SrS in Pm-3m / DFT-PBEsol / conduction-band effective mass 0.33 m₀
HfCs2Br5I in I4mm, -1% equibiaxial strain in (110) / DFT-PBEsol (remark: doubtful) / conduction-band effective mass 1.28 m₀
C6H10N4O in P-1, P = 0.5 GPa / r²SCAN+D3(BJ) (remark: doubtful) / conduction-band effective mass 3.20 m₀
C4O2S4 in P21/c, at 0.5 GPa / r²SCAN+D3(BJ)-ATM / conduction-band effective mass 2.48 m₀